Computed values

Li3NbO4 in I-42m was studied in DFT-PBEsol, where its lowest optical phonon at the zone centre (negative if imaginary) equals 245.2 cm⁻¹, its mean electronic relative permittivity equals 3.234, its long-wavelength refractive index (mean over directions) equals 1.798 and its birefringence (extraordinary less ordinary index) equals -0.013.
Within r2SCAN-L, orthorhombic Ba5P4 in Cmce, No. 64 is found to have a computed smallest direct gap of 1.293 eV.
Within PET-OMAD-S (machine-learned potential), monoclinic CuAlPt2W2 in P21/m, No. 11 (-1% equibiaxial strain in (001)) is found to have an energy relative to the unstrained cell of 2.886 meV/atom and a mean in-plane stress, positive in tension of -3.215 GPa.
YCu3B2 in P6/mmm was studied in DFT-PBEsol, where its lowest optical phonon at the zone centre (negative if imaginary) equals 145.6 cm⁻¹.
Within DFT-PBEsol, rhombohedral Pb4MgS4Se in R3m, No. 160 (remark: doubtful: the gap is so narrow that the bands may be inverted) is found to have a mean electron effective mass of 0.24 m_e.
orthorhombic B4N3As in Amm2, No. 38 was studied in DFT-r2SCAN, where its volume equals 7.8 Å³/atom.
orthorhombic Hf2SiGeO8 in Cmmm, No. 65 was studied in MACE-MPA-0 (machine-learned potential), where its volume equals 10.7 Å³/atom.
Within DFT-HSE06, PtCu3 in Pm-3m (+3% uniaxial strain along [110], other dimensions held) is found to have a computed band gap of 0.00 eV. In the lab, unstrained PtCu3 (ordered L1_2, Pm-3m) shows a band gap of 0 eV (metallic, no gap).